Calculated properties

## pyrite-type silicon diarsenide in No. 205, neutral Si_i, 24-atom simulation cell
r2SCAN meta-GGA results
DOS near E_F (about ±0.4 eV): 0.218 states/eV per atom